DFT results

Compound  Symmetry  Case  Theory  Result
Si3CGe2  No. 119  -  PBEsol  average DOS within approximately ±0.2 eV of the Fermi level 0.086 states/eV per atom
La3YO8  No. 8  -  mBJ  hole effective mass mh* harmonically averaged over directions 1.686 m_0
SrCaAuP  No. 216  -  MACE-MPA-0 (machine-learned potential)  VRH shear modulus G 15.94 GPa; aggregate Young's modulus Y (VRH) 42.34 GPa; C11 90.07 GPa; C12 16.49 GPa; C44 8.39 GPa; isotropic Poisson ratio (VRH) 0.328
CaSnN2  No. 122  -  vdW-DF-cx  hole effective mass mh* harmonically averaged over directions 0.640 m_0
Mg6ZnO7  No. 139  -  PBEsol  electron band mass 0.40 m_0
Ti2SiGeO8  No. 119  same cell size and shape as Sn2SiGeO8  r²SCAN+D3(BJ)-ATM  min. optical phonon freq. at Γ (imag. as negative) -64.36 cm^-1; average high-frequency dielectric constant 5.775; directionally averaged long-wavelength refractive index 2.403; optical anisotropy Δn (ne − no) 0.014
Ni2CuAl  P4/mmm  -  r2SCAN  average volume per atom 11.2 Å³ per atom
ScHfN  No. 187  -  r2SCAN  formation energy from the elements -1.36 eV atom⁻¹